Computed values

interfacial H interstitial, MoSi2(110) on Si(111), 1.95×10¹⁴ atoms/cm² | HSE (remark: an idealized interface; the same calculation in r2SCAN failed its lab check) | n-type SBH modulation by the interfacial dopant, relative to the undoped contact -0.24 eV
Ni_Co at the B-type CoSi2(111)/Si(111) interface, 1.95×10¹⁴ atoms/cm² | HSE (remark: an idealized interface; the same calculation in r2SCAN failed its lab check) | n-type SBH modulation by the interfacial dopant, relative to the undoped contact -0.14 eV